First-principles data

compound; symmetry; case; functional; remark; result
w-AlN; -; complex of a zinc substitutional on aluminum and a lithium substitutional on aluminum, charge -1, spin 1, about Cs symmetry, nucleus: N with 3 Al at 1.90 to 1.91 Å and 1 Li at 2.23 Å, with the most spin; r2SCAN on HSE06 geometries; in a test radical the isotropic part was over 25% off the all-electron value; "isotropic ¹⁴N hfcc 20.5 MHz; axial part b of the ¹⁴N hyperfine interaction (A∥ = a_iso + 2b) 16.8 MHz"
wurtzite GaN; P63mc; Fe on Ga's site next to Sn on Ga's site, charge +1, spin 5/2, about Cs symmetry, nucleus: N with 2 Ga at 1.96 Å, 1 Fe at 1.99 Å and 1 Sn at 2.04 Å, 1.99 Å from the atom with the most spin; PBEsol on HSE06 geometries; -; "isotropic ¹⁴N hfcc 4.92 MHz; axial part b of the ¹⁴N hyperfine interaction (A∥ = a_iso + 2b) 0.97 MHz; quadrupolar coupling constant CQ for nitrogen-14 1.10 MHz; integrated spin magnetization in the atom's Voronoi volume 0.175 electrons"